Computed values

formula & space group & theory & lowest Γ-point phonon frequency excluding acoustic modes (imaginary reported as negative) [cm⁻¹] \\
\hline
Li$_2$MgZnBi$_2$ & No. 115 & BEEF-vdW & -269.7 \\
AuGaTe$_2$ & No. 122 & SOGGA & 23.63 \\